Calculated properties

tetragonal Nb2CoIrNi8 in P-4m2, m/n superlattice, m = 1, n = 1 by PET-OMat-S (machine-learned potential) => mean atomic volume 12.2 Å3/atom
cubic Mg3ZnSe4 in P-43m by GW (G0W0@PBEsol) => strong optical absorption onset E_onset at 10 μm⁻¹ 4.386 eV, R(589 nm) 14.36 %, optical constant n at 589 nm 2.220, extinction coefficient k at 589 nm 0.000, optical constant n at 193 nm 2.870, extinction coefficient k at 193 nm 1.470